{"compound": "Bi₅Se₂S₃I₅", "space_group": "Cm", "method": "r2SCAN+D4", "volume [Å³ per atom]": 35.2}